Simulation summary

P21/c monoclinic HfO<sub>2</sub> in which Se occupies 3.12% of the anion sites, Hf<sub>32</sub>O<sub>62</sub>Se<sub>2</sub> periodic cell, no epitaxial constraint, relaxed lattice by r²SCAN+rVV10 (remark: not checked against measurements) -> direction-averaged optical permittivity 4.87
monoclinic (P21/c) Hf0.5Zr0.5O2 with Sc on 12.5% of the cation sites and Mo on 6.25% of the cation sites, stress-free, one quasi-random Hf13Zr13Sc4Mo2O64 cell by LDA (remark: not checked against measurements) -> direction-averaged optical permittivity 5.46
P21/c-phase ZrO<sub>2</sub> with 6.25% of the cation sites taken by Sc and 3.12% of the anion sites taken by H, zero stress, one Zr<sub>30</sub>Sc<sub>2</sub>O<sub>62</sub>H<sub>2</sub> special quasirandom structure (SQS) by PBEsol (remark: not checked against measurements) -> direction-averaged optical permittivity 5.28
polar orthorhombic (Pca21) ZrO2 with Sc on 3.12% of the cation sites and H on 1.56% of the anion sites, stress-free, one quasi-random Zr31ScO63H cell by PBEsol (remark: not checked against measurements) -> direction-averaged optical permittivity 5.52
Y/P co-doped tetragonal HfO<sub>2</sub> (P42/nmc) with 6.25% Y and 6.25% P on the cation sites, zero stress, one Hf<sub>28</sub>Y<sub>2</sub>P<sub>2</sub>O<sub>64</sub> special quasirandom structure (SQS) by LDA (remark: not checked against measurements; the tetragonal cell is distorted, and is tetragonal only on average) -> direction-averaged optical permittivity 4.97
ZrO<sub>2</sub> (polar orthorhombic Pca2₁) doped with Tb on 12.5% of the cation sublattice and charge-balanced by vacancies on 3.12% of O sites, zero stress, one Zr<sub>28</sub>Tb<sub>4</sub>O<sub>62</sub> special quasirandom structure (SQS) by LDA (remark: not checked against measurements; a more distorted form of the stress-free polar phase is lower) -> direction-averaged optical permittivity 5.30
monoclinic (P21/c) Hf0.5Zr0.5O2 with Gd on 6.25% of the cation sites, Ge on 3.12% of the cation sites and compensating vacancies on 1.56% of the O sites, stress-free, one quasi-random Zr15Hf14Gd2GeO63 cell by HSE06 (remark: not checked against measurements) -> direction-averaged optical permittivity 4.31
polar orthorhombic (Pca21) HfO<sub>2</sub> with La on 12.5% of the cation sites and F on 6.25% of the anion sites, zero stress, one Hf<sub>28</sub>La<sub>4</sub>O<sub>60</sub>F<sub>4</sub> special quasirandom structure (SQS) by r2SCAN (remark: not checked against measurements) -> direction-averaged optical permittivity 4.55
Si/Ce co-doped tetragonal ZrO<sub>2</sub> (P42/nmc) with 3.12% Si and 3.12% Ce on the cation sites, zero stress, one Zr<sub>30</sub>SiCeO<sub>64</sub> special quasirandom structure (SQS) by HSE06 (remark: not checked against measurements) -> direction-averaged optical permittivity 4.73
P21/c HfO<sub>2</sub> co-doped with 12.5% Y and 6.25% Ge on the cation sublattice, charge-compensated by vacancies on 3.12% of O sites, zero stress, one Hf<sub>26</sub>Y<sub>4</sub>Ge<sub>2</sub>O<sub>62</sub> special quasirandom structure (SQS) by r2SCAN (remark: not checked against measurements) -> direction-averaged optical permittivity 4.39
Pca2₁ HfO<sub>2</sub> with Mg on 6.25% and Nb on 12.5% of the cation sites, zero stress, one Hf<sub>26</sub>Nb<sub>4</sub>Mg<sub>2</sub>O<sub>64</sub> special quasirandom structure (SQS) by r²SCAN+rVV10 (remark: not checked against measurements) -> direction-averaged optical permittivity 4.89
Y/V co-substituted HfO<sub>2</sub> (monoclinic, P21/c) with cation fractions of 3.12% and 3.12%, respectively, zero stress, one Hf<sub>30</sub>YVO<sub>64</sub> special quasirandom structure (SQS) by PBEsol (remark: not checked against measurements) -> direction-averaged optical permittivity 5.12
polar orthorhombic (Pca21) HfO<sub>2</sub> with S on 1.56% of the anion sites, Hf<sub>32</sub>O<sub>63</sub>S periodic cell, no epitaxial constraint, relaxed lattice by r²SCAN+rVV10 (remark: not checked against measurements) -> direction-averaged optical permittivity 4.83
HfO<sub>2</sub> (polar orthorhombic Pca2₁) doped with Ag on 6.25% of the cation sublattice and charge-balanced by vacancies on 4.69% of O sites, zero stress, one Hf<sub>30</sub>Ag<sub>2</sub>O<sub>61</sub> special quasirandom structure (SQS) by HSE06 (remark: not checked against measurements) -> direction-averaged optical permittivity 4.38
t-phase HfO<sub>2</sub> (P42/nmc) with 6.25% Li (cation-site basis) and 4.69% compensating O vacancies (O-site basis), zero stress, one Hf<sub>30</sub>Li<sub>2</sub>O<sub>61</sub> special quasirandom structure (SQS) by LDA (remark: not checked against measurements; the tetragonal cell is distorted, and is tetragonal only on average) -> direction-averaged optical permittivity 4.97
P21/c-phase ZrO<sub>2</sub> with 3.12% of the cation sites taken by Y and 1.56% of the anion sites taken by Cl, zero stress, one Zr<sub>31</sub>YO<sub>63</sub>Cl special quasirandom structure (SQS) by r2SCAN (remark: not checked against measurements) -> direction-averaged optical permittivity 4.87
tetragonal (P42/nmc) Hf0.5Zr0.5O2 with N on 3.12% of the anion sites and F on 3.12% of the anion sites, stress-free, one quasi-random Hf16Zr16O60N2F2 cell by r²SCAN+rVV10 (remark: not checked against measurements; the tetragonal cell is distorted, and is tetragonal only on average) -> direction-averaged optical permittivity 4.93
Sc/P co-doped tetragonal HfO<sub>2</sub> (P42/nmc) with 6.25% Sc and 6.25% P on the cation sites, zero stress, one Hf<sub>28</sub>Sc<sub>2</sub>P<sub>2</sub>O<sub>64</sub> special quasirandom structure (SQS) by r2SCAN (remark: not checked against measurements; the tetragonal cell is distorted, and is tetragonal only on average; the cell is held, and may deform if free) -> direction-averaged optical permittivity 4.58
polar orthorhombic (Pca21) Hf<sub>0.5</sub>Zr<sub>0.5</sub>O<sub>2</sub> with Sc on 6.25% of the cation sites and H on 3.12% of the anion sites, zero stress, one Hf<sub>15</sub>Zr<sub>15</sub>Sc<sub>2</sub>O<sub>62</sub>H<sub>2</sub> special quasirandom structure (SQS) by r²SCAN+rVV10 (remark: not checked against measurements) -> direction-averaged optical permittivity 4.90
Al–Ti co-doped polar o-phase Hf<sub>0.5</sub>Zr<sub>0.5</sub>O<sub>2</sub> (Pca2_1) with Al on 6.25% and Ti on 3.12% of cation sites, compensated by vacancies on 1.56% of O sites, zero stress, one Zr<sub>15</sub>Hf<sub>14</sub>Al<sub>2</sub>TiO<sub>63</sub> special quasirandom structure (SQS) by LDA (remark: not checked against measurements) -> direction-averaged optical permittivity 5.28
Pca2₁ ZrO<sub>2</sub> with Ca on 6.25% and Mo on 6.25% of the cation sites, zero stress, one Zr<sub>28</sub>Ca<sub>2</sub>Mo<sub>2</sub>O<sub>64</sub> special quasirandom structure (SQS) by r²SCAN+rVV10 (remark: not checked against measurements) -> direction-averaged optical permittivity 5.20
La/W co-substituted ZrO<sub>2</sub> (monoclinic, P21/c) with cation fractions of 12.5% and 6.25%, respectively, zero stress, one Zr<sub>26</sub>La<sub>4</sub>W<sub>2</sub>O<sub>64</sub> special quasirandom structure (SQS) by r²SCAN+rVV10 (remark: not checked against measurements; the monoclinic phase is strongly distorted) -> direction-averaged optical permittivity 4.89
Pca2₁ Hf<sub>0.5</sub>Zr<sub>0.5</sub>O<sub>2</sub> with Al on 9.38% and V on 9.38% of the cation sites, zero stress, one Hf<sub>13</sub>Zr<sub>13</sub>Al<sub>3</sub>V<sub>3</sub>O<sub>64</sub> special quasirandom structure (SQS) by LDA (remark: not checked against measurements) -> direction-averaged optical permittivity 5.65
P21/c-phase HfO<sub>2</sub> with 6.25% of the cation sites taken by Y and 3.12% of the anion sites taken by H, zero stress, one Hf<sub>30</sub>Y<sub>2</sub>O<sub>62</sub>H<sub>2</sub> special quasirandom structure (SQS) by r2SCAN (remark: not checked against measurements) -> direction-averaged optical permittivity 4.51
t-phase Hf<sub>0.75</sub>Zr<sub>0.25</sub>O<sub>2</sub> (P42/nmc) with 6.25% Al (cation-site basis) and 1.56% compensating O vacancies (O-site basis), zero stress, one Hf<sub>23</sub>Zr<sub>7</sub>Al<sub>2</sub>O<sub>63</sub> special quasirandom structure (SQS) by PBEsol (remark: not checked against measurements; the tetragonal cell is distorted, and is tetragonal only on average; the cell is held, and may deform if free) -> direction-averaged optical permittivity 5.12
tetragonal P42/nmc HfO<sub>2</sub> co-doped with Gd on 12.5% of cation sites and F on 6.25% of anion sites, zero stress, one Hf<sub>28</sub>Gd<sub>4</sub>O<sub>60</sub>F<sub>4</sub> special quasirandom structure (SQS) by PBEsol (remark: not checked against measurements; the tetragonal cell is distorted, and is tetragonal only on average) -> direction-averaged optical permittivity 4.94
layered La-doped Pca2₁ HfO<sub>2</sub>, La on 6.25% of cation sites filling adjacent cation planes ⊥ b in turn, with compensating vacancies on 1.56% of O sites, Hf<sub>30</sub>La<sub>2</sub>O<sub>63</sub> periodic cell, no epitaxial constraint, relaxed lattice by r2SCAN (remark: not checked against measurements) -> direction-averaged optical permittivity 4.68
Pca2₁ HfO<sub>2</sub> with Sr on 6.25% and Mo on 6.25% of the cation sites, zero stress, one Hf<sub>28</sub>Sr<sub>2</sub>Mo<sub>2</sub>O<sub>64</sub> special quasirandom structure (SQS) by r²SCAN+rVV10 (remark: not checked against measurements) -> direction-averaged optical permittivity 4.94
Pca2₁ Hf<sub>0.5</sub>Zr<sub>0.5</sub>O<sub>2</sub> with La on 9.38% and V on 9.38% of the cation sites, zero stress, one Hf<sub>13</sub>Zr<sub>13</sub>La<sub>3</sub>V<sub>3</sub>O<sub>64</sub> special quasirandom structure (SQS) by r2SCAN (remark: not checked against measurements; the polar phase is strongly distorted) -> direction-averaged optical permittivity 4.98
Ge/Ce co-substituted Hf<sub>0.5</sub>Zr<sub>0.5</sub>O<sub>2</sub> (monoclinic, P21/c) with cation fractions of 6.25% and 6.25%, respectively, zero stress, one Hf<sub>14</sub>Zr<sub>14</sub>Ge<sub>2</sub>Ce<sub>2</sub>O<sub>64</sub> special quasirandom structure (SQS) by HSE06 (remark: not checked against measurements) -> direction-averaged optical permittivity 4.42
t-phase Hf<sub>0.25</sub>Zr<sub>0.75</sub>O<sub>2</sub> (P42/nmc) with 6.25% Ga (cation-site basis) and 1.56% compensating O vacancies (O-site basis), zero stress, one Zr<sub>23</sub>Hf<sub>7</sub>Ga<sub>2</sub>O<sub>63</sub> special quasirandom structure (SQS) by LDA (remark: not checked against measurements) -> direction-averaged optical permittivity 5.42
Al/V co-substituted HfO<sub>2</sub> (monoclinic, P21/c) with cation fractions of 9.38% and 9.38%, respectively, zero stress, one Hf<sub>26</sub>Al<sub>3</sub>V<sub>3</sub>O<sub>64</sub> special quasirandom structure (SQS) by PBEsol (remark: not checked against measurements) -> direction-averaged optical permittivity 5.21